Calculated properties

FeZr4N2 (No. 63), (010) surface by r2SCAN → work function 3.22 eV
Ga3RuY (No. 221) by r2SCAN → volume 17.4 Å³ per atom
GaAuTe2 (No. 72) by r²SCAN+rVV10 → shear modulus 17 GPa, Young's modulus 41 GPa
AlB2 (No. 191), (0001) surface by r2SCAN → work function 4.85 eV
Mn2As (No. 129) by r2SCAN → density 6.52 g/cm³, energy above competing phases -3 meV/atom, cohesive energy 3.47 eV/atom, states at Fermi level 0.42 per eV per atom
In5Te6 (No. 12) by Eliashberg theory (on r²SCAN's linear response, with PBEsol's spin-orbit correction) → Sommerfeld coefficient γ in r2SCAN, with any correction for spin-orbit coupling 9.77 mJ/(mol K²), superconducting temperature by anisotropic Eliashberg theory in r2SCAN, with any correction for spin-orbit coupling 0.4 K, electron-phonon coupling λ 0.456, superconducting temperature by isotropic Eliashberg theory in r2SCAN, with any correction for spin-orbit coupling 0.4 K, London penetration depth without defects in r2SCAN, with any correction for spin-orbit coupling 62 nm, coherence length without defects in r2SCAN, with any correction for spin-orbit coupling 1987 nm
Bi2Ti3 (No. 166) by r2SCAN → root-mean-square Fermi velocity 2.46 10⁵ m/s, plasma frequency along a 2.14 eV, plasma frequency along b 2.14 eV, plasma frequency along c 1.35 eV
ZrHfO4 (No. 14) by an optimally tuned hybrid (PBE-based, with a spin-orbit correction) → computed excess of the least direct gap over the band gap, by the optimally tuned hybrid 0.00 eV
HgCuAgGeTe4 (No. 82), temperature: 300 by HSE06 → lattice thermal conductivity along c at 300 K by the Boltzmann equation in HSE06 1.39 W/(m K)
ZnSbO2Cl (No. 11) by r²SCAN+rVV10 → volume 16.1 Å³ per atom
Gd2SiO5 (No. 14) by r2SCAN → depth of absorption at 30.4 nm by TDDFT 14.7 nm, depth of absorption at 58.4 nm by TDDFT 8.9 nm, reflectance at 30.4 nm by TDDFT 2.2 %, reflectance at 58.4 nm by TDDFT 6.9 %
Ag2KAsO4 (No. 121) by G0W0 from r²SCAN → complexity factor of the electrons by G0W0 0.9, electron mass by G0W0, in the lightest direction 0.29 mₑ, electron mass by G0W0, in the heaviest direction 0.36 mₑ, assured complexity factor of the electrons by G0W0 0.9, assured density-of-states mass of the electrons by G0W0 0.30 mₑ